Calculated properties

crystal  case  method  remark  stable charge with the Fermi level at the VBM of amorphous Al2O3 [e]  stable charge with the Fermi level at the CBM of amorphous Al2O3 [e]
H_i near the a-Al$_2$O$_3$/a-SiO$_2$ interface  amorphous SiO$_2$ layer, 3.6 Å away from interface 2, bonded to 1 oxygen when the charge is +1 and to 1 silicon when it is -1  TASK  one site in one model; shallow levels aren't counted  1  -1